Calculated properties

Task: estimate the r2SCAN on HSE06 geometries result for a complex of a F dopant on an O site and a Mg dopant on a Ti site in rutile titanium dioxide in P4₂/mnm (charge 0, spin 1/2, about C1 symmetry, nucleus: O with 3 Ti at 1.93 to 2.00 Å, 2.71 Å from the atom with the most spin, mean of 2 alike) (remark: this charge is never the stable one).
Answer: ¹⁷O quadrupole coupling constant 1.23 MHz and Voronoi spin population of the atom 0.029 electrons